ωB97X-D3(BJ) run on the reactant complex of the gas-phase reaction MoOF4 + SiCl(OSiH3)3 → MoOClF3 + SiF(OSiH3)3, singlet; second reactant: a molecular model of a chloride; surface modeled: silica finished: r_Mo–F (bond cleaved in the reaction) = 1.85 Å, Mo-F MBO (bond broken on reaction) = 0.87, r_Si–Cl (bond cleaved in the reaction) = 2.03 Å, Si-Cl MBO (bond broken on reaction) = 1.19, Mo-Cl internuclear distance for the bond formed in going from reactants to products = 4.57 Å, Mayer bond order (MBO) of the Mo–Cl bond created during the reaction = 0.00
ωB97X-D3(BJ) run on complex of MoHF₄ with SiH₃SiH₂F formed when MoF₅ and Si₂H₆ exchange ligands in the gas phase, spin-1/2 state finished: r_Mo–F (bond cleaved in the reaction) = 2.45 Å, Mo-F MBO (bond broken on reaction) = 0.14, r_Si–H (bond cleaved in the reaction) = 5.13 Å, Si-H MBO (bond broken on reaction) = 0.00, Mo-H internuclear distance for the bond formed in going from reactants to products = 1.65 Å, Mayer bond order (MBO) of the Mo–H bond created during the reaction = 0.97
ωB97X-D3(BJ) run on pre-reaction complex for the gas-phase reaction MoOF₄ + B(OH)(OSiH₃)₂ → MoO(OB(OSiH₃)₂)F₃ + HF, singlet; second reactant: a molecular model of boron's hydroxyl; surface modeled: silica finished: r_Mo–F (bond cleaved in the reaction) = 1.85 Å, Mo-F MBO (bond broken on reaction) = 0.89, r_H–O (bond cleaved in the reaction) = 0.97 Å, H-O MBO (bond broken on reaction) = 0.87, Mo-O internuclear distance for the bond formed in going from reactants to products = 2.40 Å, Mayer bond order (MBO) of the Mo–O bond created during the reaction = 0.20
ωB97X-D3(BJ) run on intermediate in the gas-phase exchange of ligands between MoF₆ and AlH(CH₃)₂ to give MoHF₅ and Al(CH₃)₂F, 2S+1 = 1, both reactant-side and product-side bonds present finished: r_Mo–F (bond cleaved in the reaction) = 2.19 Å, Mo-F MBO (bond broken on reaction) = 0.34, r_Al–H (bond cleaved in the reaction) = 1.88 Å, Al-H MBO (bond broken on reaction) = 0.19, Mo-H internuclear distance for the bond formed in going from reactants to products = 1.73 Å, Mayer bond order (MBO) of the Mo–H bond created during the reaction = 0.74
ωB97X-D3(BJ) run on post-reactive complex for MoOF₄ + SiH₄ → MoO(SiH₃)F₃ + HF (silylation, gas phase), total electron spin 0 finished: r_Mo–F (bond cleaved in the reaction) = 2.66 Å, Mo-F MBO (bond broken on reaction) = 0.20, r_H–Si (bond cleaved in the reaction) = 3.98 Å, H-Si MBO (bond broken on reaction) = 0.00, Mo-Si internuclear distance for the bond formed in going from reactants to products = 2.56 Å, Mayer bond order (MBO) of the Mo–Si bond created during the reaction = 0.91
ωB97X-D3(BJ) run on MoOF₄ + SiH₂Cl₂ → MoH(O)F₃ + SiHCl₂F (gas-phase ligand exchange) finished: reacting Mo-F bond length in reactant 1 = 1.84 Å, Mayer bond order in reactant 1 of the Mo–F bond involved in the reaction = 0.90, Mo Hirshfeld charge (first reactant) = 1.13 e, d(Si–H) of the reacting bond in the second reactant = 1.47 Å, Si-H Mayer BO (reacting bond, reactant 2) = 0.94, Hirshfeld charge on Si in the second reactant = 0.35 e
ωB97X-D3(BJ) run on TS structure for the gas-phase reaction between MoF₆ and Si(OH)(NH₂)₃ forming Mo(OSi(NH₂)₃)F₅ with loss of HF, singlet path; second reactant: a molecular model of a silanol on nitride; surface modeled: silicon nitride finished: Mo-F distance (breaking bond) = 2.20 Å, Mo-F Mayer bond order (breaking bond) = 0.52, H-O distance (breaking bond) = 1.24 Å, H-O Mayer bond order (breaking bond) = 0.37, Mo···O separation in the nascent bond = 1.97 Å, Mayer bond order between the bond-forming Mo and O atoms = 0.80
ωB97X-D3(BJ) run on transition state for the gas-phase protolysis reaction MoOF₄ + N₂H₄ → MoO(NH₂NH)F₃ + HF, along the singlet reaction coordinate finished: Mo-F distance (breaking bond) = 2.27 Å, Mo-F Mayer bond order (breaking bond) = 0.35, H-N distance (breaking bond) = 1.26 Å, H-N Mayer bond order (breaking bond) = 0.45, Mo···N separation in the nascent bond = 2.11 Å, Mayer bond order between the bond-forming Mo and N atoms = 1.24
ωB97X-V run on the transition state of the gas-phase reaction MoOF4 + Si(OH)3(Si(OH)3) → MoO(Si(OH)3)F3 + SiF(OH)3, singlet path; second reactant: a molecular model of an oxygen vacancy, which is an Si-Si bond; surface modeled: silica (remark: another of the model's groups binds in the highest saddle, which may lie too low) finished: Mo-F distance (breaking bond) = 2.34 Å, Mo-F Mayer bond order (breaking bond) = 0.21, breaking Si-Si bond distance = 2.55 Å, MBO of the breaking Si–Si bond = 0.64, Mo···Si separation in the nascent bond = 3.03 Å, Mayer bond order between the bond-forming Mo and Si atoms = 0.27
ωB97X-D3(BJ) run on the transition state of the gas-phase reaction MoOF4 + SiH3OH → MoO(OSiH3)F3 + HF, singlet path; second reactant: a molecular model of a lone silanol, in its smallest model; surface modeled: silica finished: Mo-F distance (breaking bond) = 2.17 Å, Mo-F Mayer bond order (breaking bond) = 0.44, H-O distance (breaking bond) = 1.16 Å, H-O Mayer bond order (breaking bond) = 0.50, Mo···O separation in the nascent bond = 2.05 Å, Mayer bond order between the bond-forming Mo and O atoms = 0.61
ωB97X-D3(BJ) run on gaseous MoF2Cl2⁺, doublet, cation of: dichlorodifluoromolybdenum finished: Mo(center)–F(ligand) distance = 1.774 Å, Mo(center)–Cl(ligand) distance = 2.150 Å, Cl–Mo–Cl angle = 105 deg, bond angle ∠(Cl–Mo–F) = 106 deg, F–Mo–F angle = 126 deg
ωB97X-D3(BJ) run on complex between the products MoHF₅ and SiF(NH₂)₃ of the gas-phase reaction of MoF₆ with SiH(NH₂)₃, singlet; second reactant: a molecular model of a hydride on nitride; surface modeled: silicon nitride finished: r_Mo–F (bond cleaved in the reaction) = 3.83 Å, Mo-F MBO (bond broken on reaction) = 0.00, r_Si–H (bond cleaved in the reaction) = 2.60 Å, Si-H MBO (bond broken on reaction) = 0.03, Mo-H internuclear distance for the bond formed in going from reactants to products = 1.64 Å, Mayer bond order (MBO) of the Mo–H bond created during the reaction = 0.92
ωB97X-D3(BJ) run on MoF₆ + AlI₃ → MoF₅I + AlFI₂ (gas-phase ligand exchange) finished: reacting Mo-F bond length in reactant 1 = 1.82 Å, Mayer bond order in reactant 1 of the Mo–F bond involved in the reaction = 0.97, Mo Hirshfeld charge (first reactant) = 1.15 e, d(Al–I) of the reacting bond in the second reactant = 2.43 Å, Al-I Mayer BO (reacting bond, reactant 2) = 1.29, Hirshfeld charge on Al in the second reactant = 0.35 e
ωB97X-D3(BJ) run on product adduct of the vapor-phase abstraction step MoOF₄ + SiH₃ → MoOF₃ + SiH₃F, spin-1/2 state finished: r_Mo–F (bond cleaved in the reaction) = 2.24 Å, Mo-F MBO (bond broken on reaction) = 0.20, Si-F internuclear distance for the bond formed in going from reactants to products = 1.67 Å, Mayer bond order (MBO) of the Si–F bond created during the reaction = 0.81
ωB97X-D3(BJ) run on MoO₂F₂ + SiCl₂ → MoO₂(SiCl₂F)F (insertion, gas phase) (remark: a species has a lower, rearranged form) finished: Mo–F distance in the product (broken bond) = 3.48 Å, Mayer's bond order for the ruptured molybdenum-fluorine bond in the reaction product = 0.00, new Mo–Si bond length in the product = 2.54 Å, BO_Mayer(Mo–Si) of the new bond in the product = 0.90, new Si–F bond length in the product = 1.58 Å, BO_Mayer(Si–F) of the new bond in the product = 1.19
ωB97X-D3(BJ) run on gaseous MoFCl3⁻, quartet, anion of: trichlorofluoromolybdenum finished: Mo–F separation = 1.892 Å, min. Mo-Cl distance (centre to ligand) = 2.309 Å, longest Mo–Cl distance from the central atom to a ligand = 2.387 Å, minimum bond angle θ(Cl–Mo–Cl) = 99 deg, ∠(Cl–Mo–Cl)_max = 146 deg, Cl-Mo-F bond angle (min.) = 97 deg
ωB97X-D3(BJ) run on product adduct of the vapor-phase abstraction step MoF₅ + SiH₃ → MoF₄ + SiH₃F, multiplicity = 3 finished: r_Mo–F (bond cleaved in the reaction) = 2.29 Å, Mo-F MBO (bond broken on reaction) = 0.18, Si-F internuclear distance for the bond formed in going from reactants to products = 1.65 Å, Mayer bond order (MBO) of the Si–F bond created during the reaction = 0.84
ωB97X-V run on the product complex of the gas-phase ligand exchange MoF6 + Al(N(CH3)2)3 → Mo(N(CH3)2)F5 + Al(N(CH3)2)2F, singlet finished: r_Mo–F (bond cleaved in the reaction) = 3.65 Å, Mo-F MBO (bond broken on reaction) = 0.00, r_Al–N (bond cleaved in the reaction) = 3.52 Å, Al-N MBO (bond broken on reaction) = 0.00, Mo-N internuclear distance for the bond formed in going from reactants to products = 1.88 Å, Mayer bond order (MBO) of the Mo–N bond created during the reaction = 1.38
ωB97X-D3(BJ) run on gaseous MoFCl3⁺, doublet, cation of: trichlorofluoromolybdenum finished: Mo–F separation = 1.779 Å, Mo(center)–Cl(ligand) distance = 2.152 Å, minimum bond angle θ(Cl–Mo–Cl) = 106 deg, ∠(Cl–Mo–Cl)_max = 108 deg, Cl-Mo-F bond angle (min.) = 107 deg, θ_max(Cl–Mo–F) = 121 deg
ωB97X-D3(BJ) run on MoF₅ + Al(CH₃)₃ → Mo(CH₃)F₄ + Al(CH₃)₂F (gas-phase ligand exchange) finished: reacting Mo-F bond length in reactant 1 = 1.81 Å, Mayer bond order in reactant 1 of the Mo–F bond involved in the reaction = 0.96, Mo Hirshfeld charge (first reactant) = 1.08 e, d(Al–C) of the reacting bond in the second reactant = 1.96 Å, Al-C Mayer BO (reacting bond, reactant 2) = 1.05, Hirshfeld charge on Al in the second reactant = 0.59 e
ωB97X-D3(BJ) run on the transition state of the gas-phase ligand exchange MoF6 + AlCl3 → MoClF5 + AlCl2F, singlet path, step 2 of 2 finished: r_Mo–F (bond cleaved in the reaction) = 3.06 Å, Mo-F MBO (bond broken on reaction) = 0.08, r_Al–Cl (bond cleaved in the reaction) = 2.38 Å, Al-Cl MBO (bond broken on reaction) = 0.46, Mo-Cl internuclear distance for the bond formed in going from reactants to products = 2.42 Å, Mayer bond order (MBO) of the Mo–Cl bond created during the reaction = 0.82
ωB97X-D3(BJ) run on transition state of the gas-phase reaction MoOF4 + Si(OH)(OSiH3)3 → MoO(OSi(OSiH3)3)F3 + HF, singlet path; second reactant: a molecular model of a lone silanol; surface modeled: silica finished: Mo-F distance (breaking bond) = 2.17 Å, Mo-F Mayer bond order (breaking bond) = 0.45, H-O distance (breaking bond) = 1.16 Å, H-O Mayer bond order (breaking bond) = 0.49, Mo···O separation in the nascent bond = 2.04 Å, Mayer bond order between the bond-forming Mo and O atoms = 0.63
ωB97X-D3(BJ) run on intermediate in the gas-phase exchange of ligands between MoO₂F₂ and AlH₃ to give MoH(O)₂F and AlH₂F, 2S+1 = 1, both reactant-side and product-side bonds present finished: r_Mo–F (bond cleaved in the reaction) = 2.13 Å, Mo-F MBO (bond broken on reaction) = 0.29, r_Al–H (bond cleaved in the reaction) = 1.76 Å, Al-H MBO (bond broken on reaction) = 0.37, Mo-H internuclear distance for the bond formed in going from reactants to products = 1.83 Å, Mayer bond order (MBO) of the Mo–H bond created during the reaction = 0.55
ωB97X-D3(BJ) run on the reactant complex of the gas-phase abstraction MoOF4 + SiH3 → MoOF3 + SiH3F, doublet finished: r_Mo–F (bond cleaved in the reaction) = 1.85 Å, Mo-F MBO (bond broken on reaction) = 0.90, Si-F internuclear distance for the bond formed in going from reactants to products = 3.20 Å, Mayer bond order (MBO) of the Si–F bond created during the reaction = 0.00